Calculated properties

monoclinic C8H14INO2Si (P21, No. 4) / r2SCAN+rVV10 / electric field gradient Vzz at N: -5.33 ×10²¹ V/m² / N quadrupolar asymmetry parameter ηQ: 0.07 / abs(CQ) for N: 2.63 MHz / highest ν_NQR(N): 2.02 MHz / electric field gradient Vzz at Si: 11.6 ×10²¹ V/m² / Si quadrupolar asymmetry parameter ηQ: 0.25